We ran LDA on LaAt3 in Cmcm and found that its min. optical phonon freq. at Γ (imag. as negative) is 37.25 cm⁻¹.

We ran PBEsol on NbMnIrAl in F-43m and found that its min. optical phonon freq. at Γ (imag. as negative) is 198.1 cm⁻¹.

We ran PBEsol on IrRhCoCu in P3m1 and found that its min. optical phonon freq. at Γ (imag. as negative) is 81.20 cm⁻¹.

We ran rev-vdW-DF2 on ScSbSe3 in R3m and found that its min. optical phonon freq. at Γ (imag. as negative) is 55.55 cm⁻¹.

When Rb3Na2AuSb2 in R-3m is calculated with PET-MAD-S 1.6 (machine-learned potential), the min. optical phonon freq. at Γ (imag. as negative) is 45.19 cm⁻¹.

We ran MACE-MPA-0 (machine-learned potential) on SrMgZn2 in R-3m and found that its min. optical phonon freq. at Γ (imag. as negative) is 83.58 cm⁻¹.

When Sn3GeSi2 in Cm is calculated with PET-OMat-S (machine-learned potential), the min. optical phonon freq. at Γ (imag. as negative) is 51.80 cm⁻¹.

We ran EAM (force field) on W5Ag2 in C2/m and found that its min. optical phonon freq. at Γ (imag. as negative) is 60.57 cm⁻¹.

When Co2NiCu3 in P3m1 is calculated with r²SCAN, the min. optical phonon freq. at Γ (imag. as negative) is 57.30 cm⁻¹.

When Sc4RhPd2Au in R-3m is calculated with PBEsol, the min. optical phonon freq. at Γ (imag. as negative) is 51.85 cm⁻¹.

We ran EAM (force field) on PdAuCu3 in C2/c and found that its min. optical phonon freq. at Γ (imag. as negative) is 48.75 cm⁻¹.

When Pd6Sn2Si in P-62m is calculated with PET-MAD-S 1.6 (machine-learned potential), the min. optical phonon freq. at Γ (imag. as negative) is 77.12 cm⁻¹.

When NiCu2Al in I-4m2 is calculated with EAM (force field), the min. optical phonon freq. at Γ (imag. as negative) is 158.9 cm⁻¹.

We ran rVV10 on IrSnSe4 in C2/m and found that its min. optical phonon freq. at Γ (imag. as negative) is 58.18 cm⁻¹.

When La6GaSn2 in P-62m is calculated with PBEsol, the min. optical phonon freq. at Γ (imag. as negative) is 56.12 cm⁻¹.

We ran PBEsol on ordered Hf0.5Zr0.5N in C2/m and found that its min. optical phonon freq. at Γ (imag. as negative) is 141.1 cm⁻¹.